DFT results

one-shot HSE06 on r2SCAN+rVV10 orbitals and geometries run on slab model of the orthorhombic Pbcn HfO2 (110) surface (free-standing, 2 cation layers), indexed on a 4.9 × 5.7 × 5.2 Å cell, bare (remark: not checked against measurements) finished: surface energy (mean of both faces) = 1.39 J/m2, energy relative to the bulk monoclinic (P21/c) phase = 913.4 meV per cation, energy of the crystal that it was cut from relative to the bulk monoclinic (P21/c) phase = 65.4 meV per cation
LDA on r2SCAN+rVV10 geometries run on isolated slab with 6 metal-atom layers built from bulk P21/c ZrO2 in the (-111) orientation, bare (remark: not checked against measurements) finished: surface energy (mean of both faces) = 1.29 J/m2, energy relative to the bulk monoclinic (P21/c) phase = 298.5 meV per cation, magnitude of the difference between its faces' vacuum levels = 0.00 eV
r2SCAN+rVV10 run on free-standing (101) slab of tetragonal (P42/nmc) Hf0.5Zr0.5O2 with 5 cation layers, indexed on a 3.6 × 3.6 × 5.2 Å cell, Hf and Zr in alternate planes, with 3 NH3 taken up on each face per 45 Å² cell (remark: not checked against measurements; it may have no barrier to the lower form; only metastable) finished: surface energy (mean of both faces, relative to the crystal and free NH3 at 0 K) = 0.43 J/m2, energy relative to the bulk monoclinic (P21/c) phase and free NH3 at 0 K = 216.5 meV per cation, energy change from the bare film (per NH3 taken up, negative if favorable) = -1.009 eV, energy above the lowest structure found for this film = 13 meV per cation